r2SCAN+rVV10 gives the (100) facet of silver tetraiodomercurate (Ag₂HgI₄) (P2/m) a surface energy per unit area of 0.19 J m⁻².
r²SCAN gives a (101̄6)-oriented intermetallic Fe₇Co₂ surface (P3̄m1) a vacuum work function of 4.15 eV.
r2SCAN+rVV10 gives GaSnI₃ (gallium tin iodide) (R3̄) a cell volume per atom of 40.0 A^3/atom.
HSE06 predicts that SrCaAgIO₆ (P2₁) has a calculated energy gap of 2.85 eV.